{"compound": "Mn4ZnS2Te3", "space_group": "R3m", "system": "using the ZnCd4S2Te3 cell parameters", "method": "HSE", "net spin moment [μB per atom]": 2.00}